HSE06+D3(BJ) predicts that an O dangling bond (backed by one Al and one H) with Cl in place of the O near the interface of amorphous Al2O3 on monolayer WSe2 (0.8 Å into the amorphous Al2O3 from interface 2) (remark: one site in one model; shallow levels aren't counted) has a charge state stable throughout the bandgap of single-layer WSe2 of 0.00 e.